Simulation summary

phonons alone in PBEsol, at 300 K run on LiPd5Se [P4/mmm] finished: electron MFP at room temperature = 10.9 nm